According to r2SCAN, CoPSe (#14) has a nearest neighbours (Co–P) of 2.21 Å and a nearest neighbours (P–Se) of 2.34 Å.

At the r2SCAN+rVV10 level, HgIF (#11) shows a nearest neighbours (Hg–F) of 2.24 Å and a nearest neighbours (Hg–I) of 2.81 Å.

According to r2SCAN, Pd14TaSc (#123) has a nearest neighbours (Ta–Pd) of 2.74 Å, a nearest neighbours (Pd–Pd) of 2.75 Å and a nearest neighbours (Sc–Pd) of 2.77 Å.

According to r2SCAN, V4SrK2O12 (#125) has a nearest neighbours (V–O) of 1.64 Å, a nearest neighbours (Sr–O) of 2.60 Å and a nearest neighbours (K–O) of 2.71 Å.

According to r2SCAN, BaCu4F12 (Im-3m) has a nearest neighbours (Cu–F) of 1.94 Å and a nearest neighbours (Ba–F) of 2.70 Å.

At the r2SCAN level, RuCrV2 (#225) shows a nearest neighbours (V–Cr) of 2.57 Å and a nearest neighbours (V–Ru) of 2.57 Å.

At the r2SCAN level, Li2CaNbF8 (I-4) shows a nearest neighbours (Li–F) of 1.88 Å, a nearest neighbours (Nb–F) of 2.09 Å and a nearest neighbours (Ca–F) of 2.31 Å.

According to r2SCAN, Ga2Ni4Ti3 (#164) has a nearest neighbours (Ni–Ga) of 2.44 Å and a nearest neighbours (Ti–Ni) of 2.47 Å.

According to r2SCAN, Ti3Mg2YS8 (#166) has a nearest neighbours (Mg–S) of 2.44 Å, a nearest neighbours (Ti–S) of 2.51 Å and a nearest neighbours (Y–S) of 2.69 Å.

At the r2SCAN level, YMoGe3 (P63/mmc) shows a nearest neighbours (Ge–Ge) of 2.49 Å, a nearest neighbours (Mo–Ge) of 2.57 Å and a nearest neighbours (Y–Ge) of 3.12 Å.

At the r2SCAN level, Au2K2Rb2O (#71) shows a nearest neighbours (K–O) of 2.54 Å, a nearest neighbours (Rb–O) of 2.80 Å and a nearest neighbours (K–Au) of 3.28 Å.

According to r2SCAN+rVV10, Cs2Se (#43) has a nearest neighbours (Cs–Se) of 3.51 Å.

According to r2SCAN, MoPd8Pt2 (P-1) has a nearest neighbours (Mo–Pt) of 2.68 Å, a nearest neighbours (Pd–Pd) of 2.70 Å and a nearest neighbours (Pd–Pt) of 2.72 Å.

At the r2SCAN level, Ba4Ag (Fdd2) shows a nearest neighbours (Ba–Ag) of 3.31 Å.

According to r2SCAN, Sn10Ir4Pr5 (#127) has a nearest neighbours (Ir–Sn) of 2.63 Å and a nearest neighbours (Pr–Sn) of 3.16 Å.

At the r2SCAN+rVV10 level, Cu2LiCsCl4 (#23) shows a nearest neighbours (Cu–Cl) of 2.13 Å, a nearest neighbours (Li–Cl) of 2.37 Å and a nearest neighbours (Cs–Cl) of 3.46 Å.